{"formula": "Hf2CSi", "sg": "P6_3/mmc, hexagonal", "xc": "OFR2", "D(E) averaged from about 0.2 eV below to about 0.2 eV above E_F [states/eV per atom]": 0.340}
{"formula": "(110)-oriented Nb2Au3 surface", "sg": "I4/mmm, tetragonal", "case": "8.1 Å slab", "xc": "DFT-PBEsol", "D(E) averaged from about 0.2 eV below to about 0.2 eV above E_F [states/eV per atom]": 0.895}
{"formula": "(100)-oriented CoCu5Al surface", "sg": "I4mm, tetragonal", "case": "5.2 Å slab", "xc": "hybrid DFT (HSE06)", "remark": "doubtful: the cells may differ in a second way, such as a distortion that only some of them made, so their differences needn't come from the stated change", "D(E) averaged from about 0.2 eV below to about 0.2 eV above E_F [states/eV per atom]": 0.268, "spin polarisation of the electronic states near the Fermi level [%]": -0.28, "largest single-site spin moment (m_max) [μB]": 2.252}
{"formula": "(001)-oriented MnP-type rhodium germanide surface", "case": "12.9 Å slab", "xc": "DFT-PBEsol", "D(E) averaged from about 0.2 eV below to about 0.2 eV above E_F [states/eV per atom]": 0.459}
{"formula": "(10-10)-oriented Y2SnC surface", "sg": "P6_3/mmc, hexagonal", "case": "15.5 Å slab", "xc": "DFT (r2SCAN)", "D(E) averaged from about 0.2 eV below to about 0.2 eV above E_F [states/eV per atom]": 0.355}
{"formula": "NiAgAl3", "sg": "R3m, rhombohedral", "xc": "BEEF-vdW", "D(E) averaged from about 0.2 eV below to about 0.2 eV above E_F [states/eV per atom]": 0.450}
{"formula": "(110)-oriented Sc5Ru4Rh surface", "sg": "P4/mmm, tetragonal", "case": "9.0 Å slab", "xc": "HISS", "D(E) averaged from about 0.2 eV below to about 0.2 eV above E_F [states/eV per atom]": 0.481}
{"formula": "HfVS2Se2", "sg": "C2/m, monoclinic", "xc": "HSE06+D3(BJ)", "remark": "doubtful: the cells may be in different spin or electronic states, so their differences needn't come from the stated change", "D(E) averaged from about 0.2 eV below to about 0.2 eV above E_F [states/eV per atom]": 0.220, "spin polarisation of the electronic states near the Fermi level [%]": 57.59, "largest single-site spin moment (m_max) [μB]": 1.620}
{"formula": "(010)-oriented Si2CGe surface", "sg": "C2/m, monoclinic", "case": "5.3 Å slab", "xc": "hybrid DFT (HSE06)", "D(E) averaged from about 0.2 eV below to about 0.2 eV above E_F [states/eV per atom]": 0.174}
{"formula": "(10-10)-oriented Sc2Pd3Al surface", "sg": "P-3m1, trigonal", "case": "7.8 Å slab", "xc": "hybrid DFT (HSE06)", "D(E) averaged from about 0.2 eV below to about 0.2 eV above E_F [states/eV per atom]": 0.486}
{"formula": "Zr2CoGa", "sg": "P21/m", "case": "(010) surface, 7.5 Å film", "xc": "DFT (LDA)", "D(E) averaged from about 0.2 eV below to about 0.2 eV above E_F [states/eV per atom]": 0.989}
{"formula": "(0001)-oriented rhombohedral trinickel diselenide surface", "sg": "R32, rhombohedral", "case": "9.5 Å slab", "xc": "v2-sregTM", "D(E) averaged from about 0.2 eV below to about 0.2 eV above E_F [states/eV per atom]": 0.866}
{"formula": "Pt5Ni4", "sg": "I4/mmm, tetragonal", "xc": "DFT-PBEsol", "D(E) averaged from about 0.2 eV below to about 0.2 eV above E_F [states/eV per atom]": 1.606, "spin polarisation of the electronic states near the Fermi level [%]": -47.51, "shear modulus (VRH average) [GPa]": 91.61, "Hill Young's modulus E_H [GPa]": 245.2, "single-crystal elastic constant C11 [GPa]": 396.3, "single-crystal elastic constant C12 [GPa]": 169.2}
{"formula": "Y3CuAl3Ge2", "sg": "P-62m, hexagonal", "xc": "DFT-PBEsol", "D(E) averaged from about 0.2 eV below to about 0.2 eV above E_F [states/eV per atom]": 0.464, "shear modulus (VRH average) [GPa]": 58.28, "Hill Young's modulus E_H [GPa]": 143.8, "single-crystal elastic constant C11 [GPa]": 143.8, "single-crystal elastic constant C12 [GPa]": 57.61, "single-crystal elastic constant C13 [GPa]": 59.44}
{"formula": "(100)-oriented MgZr2In surface", "sg": "I4/mmm, tetragonal", "case": "10.9 Å slab", "xc": "DFT-PBEsol", "D(E) averaged from about 0.2 eV below to about 0.2 eV above E_F [states/eV per atom]": 1.115}
{"formula": "Sr2NiCu3Si2", "sg": "P3m1", "case": "(11-20) surface, 4.1 Å film", "xc": "r2SCAN+rVV10", "D(E) averaged from about 0.2 eV below to about 0.2 eV above E_F [states/eV per atom]": 0.586}
{"formula": "(11-20)-oriented La2PdCuGe2 surface", "sg": "P-6m2, hexagonal", "case": "8.6 Å slab", "xc": "DFT-PBEsol", "D(E) averaged from about 0.2 eV below to about 0.2 eV above E_F [states/eV per atom]": 0.836}
{"formula": "(110)-oriented ordered ScIn0.8Ga0.2 surface", "sg": "P4/mmm, tetragonal", "case": "9.0 Å slab", "xc": "DFT (r2SCAN)", "D(E) averaged from about 0.2 eV below to about 0.2 eV above E_F [states/eV per atom]": 0.776}
{"formula": "V2NbTa2C5", "sg": "I4/mmm, tetragonal", "xc": "r2SCAN+SOC", "D(E) averaged from about 0.2 eV below to about 0.2 eV above E_F [states/eV per atom]": 0.460}
{"formula": "(0001)-oriented Ni3AuBi8 surface", "sg": "R-3, rhombohedral", "case": "11.2 Å slab", "xc": "DFT (r2SCAN)", "remark": "doubtful: the cells may differ in a second way, such as a distortion that only some of them made, so their differences needn't come from the stated change", "D(E) averaged from about 0.2 eV below to about 0.2 eV above E_F [states/eV per atom]": 0.611}
{"formula": "Mn4CuAl5", "sg": "P4/mmm, tetragonal", "xc": "DFT (r2SCAN)", "D(E) averaged from about 0.2 eV below to about 0.2 eV above E_F [states/eV per atom]": 0.445, "spin polarisation of the electronic states near the Fermi level [%]": -29.03, "shear modulus (VRH average) [GPa]": 80.71, "Hill Young's modulus E_H [GPa]": 195.3, "single-crystal elastic constant C11 [GPa]": 257.4, "single-crystal elastic constant C12 [GPa]": 25.69}
{"formula": "(10-10)-oriented HfZr2Co3 surface", "sg": "P-3m1, trigonal", "case": "3.8 Å slab", "xc": "DFT (r2SCAN)", "D(E) averaged from about 0.2 eV below to about 0.2 eV above E_F [states/eV per atom]": 0.800, "spin polarisation of the electronic states near the Fermi level [%]": -3.39, "largest single-site spin moment (m_max) [μB]": 1.391}
{"formula": "(010)-oriented Mg8Au3Sn2 surface", "sg": "Cmmm, orthorhombic", "case": "6.8 Å slab", "xc": "DFT (r2SCAN)", "D(E) averaged from about 0.2 eV below to about 0.2 eV above E_F [states/eV per atom]": 0.389}
{"formula": "(11-20)-oriented Pd2Cu7 surface", "sg": "P-31m, trigonal", "case": "9.0 Å slab", "xc": "r2SCAN+SOC", "D(E) averaged from about 0.2 eV below to about 0.2 eV above E_F [states/eV per atom]": 0.336}